formula & case & functional & remark & average H–Au ICOHP of added H bonded to 2 Au [eV] & avg. H-Au bond order from ICOBI, added H on 2 Au \\
\hline
initially unpassivated gold (100) surface with hydrogen adsorbed to an areal density of 5.9 atoms/nm² & 1.34 nm² surface cell & r2SCAN+rVV10 & from a provisional projection & -2.04 & 0.28 \\